Relaxed structures from a DFT study of C on In's site at the In core of the 30° Shockley partial in InP (F-43m)

They can include metastable forms and reference structures, such as a clean host or a free molecule. Learned potentials proposed many of the starting structures, and made any amorphous part.

The defect in the dipole's cell (CIn287P288, charge +1), relaxed in r2SCAN:
576
Lattice="22.3452 -20.4671 0.9988 21.172 20.4671 -0.9253 0 0 16.707" pbc="T T T"
P 13.004 9.8 -0.41
In 27.544 7.227 -0.261
P 27.514 9.778 -0.258
In 29.922 10.608 -0.35
In 15.424 10.669 -0.29
P 15.442 13.245 -0.279
P 17.892 6.394 -0.229
P 25.141 6.377 -0.198
In 20.311 7.232 -0.192
P 20.281 9.788 -0.209
In 22.696 10.631 -0.203
P 22.697 13.187 -0.164
In 25.105 14.034 -0.198
In 17.878 14.062 -0.18
P 17.938 16.625 -0.087
P 25.128 16.589 -0.115
In 20.371 17.48 -0.061
In 15.861 0.441 0.036
P 13.524 -0.485 0.142
In 28.032 -2.96 0.23
In 13.55 -3.042 0.295
P 30.535 -7.208 0.389
P 32.999 -3.727 0.382
In 11.179 -6.58 0.484
In 32.953 -6.323 0.481
P 11.228 -4.063 0.496
P 8.744 -7.312 0.618
In 6.347 -3.013 0.739
In 35.44 -2.997 0.851
P 6.388 -0.448 0.871
In 4.055 0.468 0.99
P 42.882 -0.424 1.091
In 40.468 0.433 1.15
P 4.406 3.003 1.246
P 35.729 -0.462 1.295
In 6.859 3.832 1.305
P 6.92 6.39 1.42
In 35.977 3.93 1.528
P 9.972 -0.643 1.635
P 35.971 6.462 1.566
In 9.358 7.207 1.615
In 33.574 0.653 1.703
P 11.891 2.92 1.718
P 33.569 3.13 1.716
In 31.166 7.225 1.676
P 31.145 9.78 1.718
In 11.792 10.671 1.662
In 14.301 3.828 1.844
P 14.242 6.387 1.762
P 28.761 6.394 1.82
In 16.664 7.243 1.845
P 16.644 9.806 1.809
In 26.311 10.626 1.84
P 26.413 2.971 1.947
In 28.794 3.845 1.866
P 21.523 6.381 1.904
In 23.935 7.226 1.893
P 23.902 9.782 1.884
In 19.069 10.641 1.876
P 19.084 13.201 1.907
P 26.304 13.181 1.877
In 21.502 14.049 1.931
In 26.604 0.423 2.043
P 19.184 2.98 1.954
In 21.597 3.825 1.969
P 21.557 16.608 2.019
In 23.972 17.468 1.997
P 24.203 -0.436 2.095
P 31.385 -0.44 2.051
In 12.244 0.407 2.144
In 19.36 0.429 2.131
P 16.957 -0.427 2.183
P 19.517 -17.481 2.304
In 21.932 -16.617 2.252
P 22 -14.059 2.335
In 24.419 -13.207 2.342
In 22.003 -6.386 2.337
P 21.942 -3.831 2.26
In 17.107 -2.982 2.298
In 24.356 -2.987 2.265
In 17.21 -13.181 2.404
P 17.206 -10.632 2.429
P 24.447 -10.646 2.371
In 19.615 -9.787 2.377
In 26.869 -9.8 2.417
P 19.591 -7.232 2.357
P 26.867 -7.237 2.385
In 14.755 -6.413 2.447
P 14.713 -3.854 2.408
P 29.26 -3.818 2.358
In 31.692 -2.979 2.43
In 29.289 -6.384 2.463
In 9.963 -3.11 2.479
P 31.724 -10.681 2.557
In 12.378 -9.836 2.565
P 12.361 -7.285 2.608
P 34.161 -7.217 2.599
In 7.538 -6.45 2.713
In 36.595 -6.401 2.832
P 7.559 -3.896 2.777
In 7.814 0.423 2.807
P 36.651 -3.838 2.946
In 39.091 -2.997 3.022
P 2.954 -0.438 3.091
In 0.564 0.438 3.139
P 39.291 -0.439 3.253
In 36.924 0.472 3.416
P 8.13 2.925 3.38
P 37.102 3.02 3.601
In 10.589 3.722 3.746
P 10.58 6.308 3.727
In 34.771 7.263 3.68
In 32.324 3.935 3.815
P 32.352 6.467 3.786
In 12.997 7.212 3.833
P 13.002 9.787 3.771
In 29.936 10.634 3.817
P 17.882 6.388 3.949
In 27.557 7.233 3.92
P 27.529 9.787 3.917
In 15.428 10.634 3.9
P 15.457 13.197 3.924
P 15.527 2.972 3.97
P 29.978 2.998 3.957
In 17.953 3.827 4.026
In 25.22 3.824 4.041
P 25.153 6.379 3.978
In 20.305 7.23 3.987
P 20.28 9.791 3.969
In 22.697 10.638 3.976
P 22.707 13.2 4.014
In 17.881 14.041 4.004
In 25.12 14.053 3.979
In 30.105 0.457 4.089
P 22.819 2.972 4.064
P 17.944 16.599 4.102
P 25.18 16.616 4.063
In 20.366 17.462 4.123
P 20.599 -0.433 4.205
P 27.741 -0.448 4.173
In 15.671 0.426 4.237
In 22.996 0.421 4.183
P 23.125 -17.474 4.336
In 25.548 -16.615 4.341
In 20.727 -2.986 4.343
In 18.339 -16.607 4.407
P 25.624 -14.058 4.434
In 20.803 -13.201 4.433
P 23.211 -7.239 4.435
In 18.382 -6.393 4.449
P 18.325 -3.839 4.379
P 25.571 -3.843 4.375
In 27.988 -2.992 4.416
P 13.229 -0.437 4.369
P 18.392 -14.051 4.481
In 28.05 -13.214 4.5
P 28.086 -10.651 4.517
P 20.815 -10.643 4.464
In 16.003 -9.801 4.53
In 23.23 -9.797 4.457
P 15.979 -7.25 4.52
In 25.629 -6.4 4.461
In 13.48 -2.99 4.476
P 13.602 -10.663 4.626
In 30.514 -9.805 4.628
P 30.527 -7.231 4.569
P 32.985 -3.759 4.567
In 11.119 -6.369 4.67
In 32.95 -6.342 4.667
P 11.062 -3.776 4.688
P 8.741 -7.278 4.79
In 6.43 -3.01 4.91
In 35.424 -2.929 5.025
P 6.715 -0.446 5
In 4.263 0.422 5.141
P 42.887 -0.447 5.279
In 40.513 0.435 5.345
P 35.618 -0.392 5.434
P 4.435 2.977 5.416
In 6.876 3.811 5.466
P 6.926 6.375 5.586
In 35.925 3.896 5.715
P 35.973 6.442 5.756
In 9.359 7.201 5.786
In 11.791 10.666 5.841
P 11.84 2.885 5.926
P 33.521 3.126 5.862
P 14.228 6.363 5.945
In 31.141 7.289 5.889
P 31.135 9.829 5.906
In 14.273 3.796 6.034
P 28.76 6.388 6.006
In 16.653 7.227 6.029
P 16.641 9.792 6.003
In 26.314 10.621 6.015
P 19.192 2.98 6.127
P 26.42 2.969 6.138
In 21.604 3.823 6.144
In 28.811 3.833 6.077
P 21.528 6.379 6.078
In 23.941 7.221 6.069
P 23.905 9.777 6.058
In 19.065 10.637 6.057
P 19.082 13.198 6.098
P 26.301 13.174 6.057
In 21.501 14.05 6.111
P 31.261 -0.459 6.156
P 21.556 16.61 6.205
In 23.971 17.478 6.164
P 16.983 -0.433 6.284
P 24.166 -0.444 6.302
In 19.381 0.429 6.272
In 26.556 0.417 6.269
In 21.927 -16.615 6.434
P 21.928 -3.838 6.448
In 24.339 -2.995 6.449
P 19.517 -17.479 6.481
P 21.999 -14.059 6.515
In 24.413 -13.203 6.521
P 24.44 -10.647 6.549
P 19.584 -7.236 6.544
In 21.995 -6.393 6.521
P 14.717 -3.856 6.536
P 29.225 -3.846 6.533
In 17.11 -2.986 6.457
In 33.503 0.659 6.483
In 17.205 -13.188 6.584
P 17.204 -10.636 6.616
In 19.613 -9.792 6.559
In 26.862 -9.809 6.597
P 26.852 -7.25 6.562
In 14.764 -6.411 6.607
In 29.273 -6.404 6.636
In 31.638 -2.961 6.572
In 12.106 0.399 6.565
P 31.724 -10.689 6.735
In 12.379 -9.824 6.706
P 12.365 -7.277 6.7
P 34.161 -7.226 6.781
In 7.538 -6.475 6.907
In 9.929 -3.112 6.919
In 36.592 -6.399 7.004
P 7.532 -3.923 6.998
P 36.649 -3.839 7.099
In 39.096 -3.009 7.202
P 2.968 -0.425 7.201
In 7.675 0.439 7.231
In 0.562 0.434 7.302
P 39.352 -0.462 7.427
In 36.969 0.373 7.528
P 8.087 2.96 7.582
P 9.93 -0.636 7.741
P 37.097 2.951 7.754
In 10.558 3.743 7.942
P 10.572 6.324 7.908
In 34.769 7.301 7.85
In 32.378 3.985 7.984
P 32.351 6.511 7.977
In 12.994 7.219 8.011
P 13.003 9.794 7.95
In 29.926 10.606 8.029
P 15.556 2.976 8.144
P 30.035 2.972 8.14
P 17.893 6.393 8.127
In 27.553 7.227 8.102
P 20.283 9.787 8.145
P 27.517 9.778 8.099
In 15.424 10.658 8.084
P 15.442 13.229 8.119
P 22.812 2.967 8.248
In 17.97 3.839 8.199
In 25.214 3.815 8.226
P 25.149 6.371 8.16
In 20.313 7.23 8.161
In 22.698 10.629 8.15
P 22.698 13.186 8.19
In 25.107 14.032 8.156
In 17.874 14.058 8.191
P 25.128 16.588 8.24
In 30.119 0.396 8.285
P 17.93 16.618 8.306
In 20.36 17.479 8.309
P 27.741 -0.453 8.379
P 20.562 -0.426 8.4
In 15.865 0.441 8.39
In 22.974 0.415 8.393
P 23.126 -17.478 8.512
In 25.553 -16.62 8.506
In 20.714 -2.98 8.528
P 13.526 -0.483 8.496
In 18.314 -16.63 8.582
P 25.625 -14.061 8.604
In 20.798 -13.21 8.613
P 20.815 -10.652 8.642
In 23.228 -9.802 8.638
P 23.21 -7.245 8.614
In 18.372 -6.384 8.631
In 25.626 -6.403 8.639
P 18.305 -3.828 8.562
P 25.562 -3.848 8.554
In 27.974 -2.997 8.592
P 18.391 -14.07 8.655
In 28.055 -13.226 8.671
P 28.087 -10.66 8.693
In 15.993 -9.787 8.709
P 15.963 -7.233 8.703
P 30.525 -7.233 8.742
P 32.974 -3.742 8.71
In 13.553 -3.04 8.65
P 13.582 -10.617 8.805
In 30.513 -9.808 8.806
In 11.182 -6.578 8.844
In 32.94 -6.324 8.833
P 11.23 -4.061 8.852
P 8.747 -7.313 8.98
In 6.349 -3.018 9.092
In 35.432 -2.981 9.194
P 6.386 -0.452 9.227
In 4.052 0.465 9.349
In 33.591 0.63 9.273
P 42.875 -0.426 9.479
P 35.817 -0.489 9.647
In 40.453 0.42 9.583
P 4.405 3 9.604
In 6.857 3.832 9.661
In 35.946 3.89 9.848
P 6.919 6.39 9.778
P 35.979 6.435 9.908
P 9.973 -0.643 9.986
P 33.571 3.07 10.023
In 9.357 7.208 9.972
In 11.791 10.679 10.017
P 11.891 2.92 10.072
P 14.242 6.386 10.117
In 31.169 7.23 10.122
P 31.145 9.785 10.113
In 14.301 3.827 10.198
In 28.823 3.836 10.211
P 28.764 6.389 10.185
In 16.665 7.238 10.203
In 23.937 7.224 10.246
P 16.649 9.8 10.175
P 23.904 9.78 10.236
In 19.072 10.638 10.232
In 26.313 10.625 10.197
P 26.307 13.18 10.231
P 31.48 -0.379 10.342
P 19.186 2.978 10.31
P 26.433 2.968 10.316
In 21.599 3.823 10.327
P 21.525 6.379 10.258
P 19.089 13.197 10.27
In 21.505 14.048 10.287
P 21.56 16.606 10.38
In 23.973 17.469 10.353
P 16.958 -0.427 10.541
P 24.215 -0.434 10.493
In 12.243 0.407 10.497
In 19.362 0.428 10.492
In 26.623 0.421 10.493
In 21.918 -16.624 10.611
P 21.941 -3.831 10.623
In 24.355 -2.986 10.635
P 19.503 -17.488 10.663
P 21.995 -14.065 10.696
In 24.414 -13.211 10.698
P 24.443 -10.65 10.728
In 19.614 -9.79 10.732
P 19.591 -7.235 10.715
P 26.862 -7.239 10.738
In 22.002 -6.387 10.698
P 29.243 -3.819 10.699
In 17.108 -2.982 10.656
In 31.649 -2.903 10.711
In 17.207 -13.191 10.75
P 17.207 -10.639 10.782
In 26.864 -9.801 10.771
In 14.756 -6.412 10.807
In 29.282 -6.381 10.804
P 14.714 -3.853 10.766
In 9.964 -3.109 10.833
P 31.724 -10.68 10.918
In 12.379 -9.835 10.934
P 12.362 -7.284 10.97
P 34.155 -7.208 10.952
In 7.54 -6.452 11.073
P 7.562 -3.897 11.132
In 36.574 -6.355 11.208
In 7.817 0.425 11.158
P 36.592 -3.78 11.346
In 39.046 -2.966 11.391
P 2.953 -0.438 11.454
In 0.562 0.436 11.513
P 39.169 -0.41 11.666
P 8.133 2.926 11.733
In 36.718 0.454 11.849
P 37.081 2.995 11.937
In 34.766 7.218 12.022
In 10.591 3.725 12.1
P 10.583 6.312 12.082
P 13.004 9.795 12.124
In 32.43 3.732 12.191
P 32.39 6.317 12.176
In 12.999 7.218 12.187
In 29.933 10.638 12.196
P 15.525 2.971 12.323
P 30.01 3.001 12.307
P 17.884 6.383 12.304
P 25.15 6.381 12.335
In 20.305 7.228 12.339
In 27.554 7.231 12.276
P 20.283 9.787 12.322
P 27.526 9.787 12.275
In 15.427 10.649 12.254
In 22.699 10.637 12.327
P 15.454 13.217 12.278
In 25.123 14.052 12.332
P 22.823 2.972 12.422
In 17.951 3.824 12.38
In 25.225 3.827 12.394
P 22.712 13.197 12.366
In 17.881 14.055 12.357
P 25.186 16.614 12.415
In 30.363 0.48 12.466
P 17.934 16.614 12.452
In 20.359 17.466 12.475
P 20.6 -0.435 12.57
P 27.932 -0.406 12.575
In 15.665 0.425 12.59
In 22.997 0.421 12.561
P 23.123 -17.474 12.693
In 25.546 -16.611 12.696
P 18.325 -3.845 12.737
P 25.608 -3.819 12.737
In 20.727 -2.989 12.705
P 13.224 -0.438 12.723
In 18.319 -16.622 12.765
P 18.381 -14.064 12.833
P 25.625 -14.053 12.79
In 20.793 -13.203 12.79
P 20.817 -10.643 12.82
In 23.233 -9.789 12.814
P 23.227 -7.229 12.792
In 18.378 -6.401 12.806
In 25.649 -6.379 12.819
In 13.478 -2.99 12.831
In 28.03 -2.954 12.773
In 28.05 -13.205 12.856
P 28.088 -10.64 12.871
In 15.997 -9.821 12.884
P 15.977 -7.266 12.876
P 30.524 -7.212 12.917
P 32.919 -3.735 12.869
P 13.601 -10.702 12.982
In 30.513 -9.79 12.984
In 11.117 -6.369 13.028
In 32.938 -6.32 13.009
P 11.061 -3.776 13.044
P 8.739 -7.275 13.155
In 6.433 -3.006 13.262
In 35.264 -2.795 13.376
P 6.724 -0.443 13.352
In 4.275 0.426 13.493
P 42.853 -0.44 13.643
In 40.469 0.437 13.704
P 4.441 2.982 13.767
In 6.881 3.817 13.818
P 6.932 6.383 13.938
P 35.129 -0.151 13.971
In 35.881 3.751 14.06
P 35.919 6.324 14.103
In 9.364 7.213 14.139
P 33.555 2.55 14.237
In 31.171 7.228 14.232
In 11.797 10.686 14.19
C 33.564 0.717 14.327
P 11.841 2.886 14.28
P 14.229 6.364 14.297
P 16.645 9.792 14.349
P 31.144 9.78 14.261
In 14.273 3.798 14.387
In 28.816 3.838 14.399
P 21.523 6.38 14.431
P 28.764 6.39 14.358
In 16.654 7.227 14.379
In 23.933 7.226 14.42
P 23.9 9.78 14.412
In 19.068 10.637 14.407
In 26.308 10.621 14.368
P 19.088 13.198 14.442
P 26.299 13.175 14.411
P 31.948 -0.125 14.482
P 19.188 2.978 14.48
P 26.429 2.968 14.488
In 21.599 3.826 14.494
In 21.506 14.049 14.459
P 21.564 16.608 14.546
In 23.977 17.479 14.512
P 16.972 -0.438 14.636
In 19.366 0.428 14.624
In 26.63 0.417 14.617
P 24.221 -0.434 14.657
P 19.516 -17.475 14.837
In 21.926 -16.605 14.786
P 21.944 -3.836 14.804
In 17.104 -2.991 14.81
In 24.359 -2.987 14.806
P 22.005 -14.046 14.869
In 17.158 -13.249 14.933
In 24.422 -13.182 14.875
P 24.464 -10.62 14.903
In 19.595 -9.812 14.912
P 19.583 -7.25 14.898
P 26.912 -7.187 14.916
In 21.997 -6.395 14.875
P 14.712 -3.865 14.889
P 29.363 -3.699 14.885
In 31.811 -2.765 14.936
In 12.104 0.4 14.919
P 17.184 -10.683 14.967
In 26.888 -9.76 14.95
In 14.759 -6.421 14.959
In 29.34 -6.298 14.986
P 31.73 -10.674 15.087
In 12.377 -9.844 15.053
P 12.362 -7.295 15.052
P 34.161 -7.198 15.121
In 7.531 -6.463 15.262
In 36.58 -6.328 15.327
In 9.928 -3.109 15.273
P 7.529 -3.914 15.352
P 36.61 -3.737 15.399
In 39.079 -2.971 15.537
P 2.977 -0.424 15.546
In 0.577 0.439 15.636
In 7.679 0.443 15.583
P 39.205 -0.414 15.759
In 36.8 0.474 15.873
P 8.089 2.964 15.933
P 9.931 -0.634 16.097
P 37.106 3.004 16.143
In 32.409 3.778 16.244
In 34.759 7.262 16.187
In 10.56 3.746 16.295
P 10.575 6.327 16.259
P 32.383 6.346 16.287
In 12.997 7.224 16.362
In 30.333 0.459 16.526
P 15.555 2.976 16.497
P 30.013 2.995 16.495
P 22.808 2.969 16.594
In 17.967 3.841 16.551
In 25.208 3.823 16.562
P 20.555 -0.429 16.742
P 27.91 -0.412 16.695
In 22.965 0.416 16.718
P 23.134 -17.472 16.859
In 18.338 -16.608 16.938
In 25.559 -16.611 16.854
P 18.303 -3.835 16.912
P 25.612 -3.819 16.904
In 20.711 -2.982 16.875
P 18.387 -14.055 17.01
P 25.631 -14.052 16.954
In 20.799 -13.198 16.962
In 28.06 -13.215 17.02
P 20.822 -10.641 16.994
P 28.095 -10.645 17.044
In 23.237 -9.787 16.988
P 23.231 -7.229 16.965
In 18.366 -6.393 16.98
In 25.651 -6.379 16.989
In 15.984 -9.807 17.056
P 15.959 -7.249 17.053
P 13.575 -10.652 17.151
In 30.518 -9.79 17.154
